Computed values

Si(110) with H termination away from the reaction site, reaction BH3(g) → BH2* + H* (dissociative adsorption; BH2 goes to the Ge atom and H to the Si atom) at two bonded surface atoms (bare Si and bare Ge), surface supercell of 1.25 nm² / r2SCAN+rVV10 / d_B-Ge (new bond, final state) 2.05 Å / d_H-Si (new bond, final state) 1.49 Å
clean germanium (001) surface with a 2×1 reconstruction, reaction BH3(g) → BH2* + H* (dissociative adsorption) at neighbouring atoms of two dimers in one row (bare Ge and bare Ge), surface supercell of 2.56 nm² / r2SCAN+rVV10 / d_B-Ge (new bond, final state) 1.98 Å / d_H-Ge (new bond, final state) 1.54 Å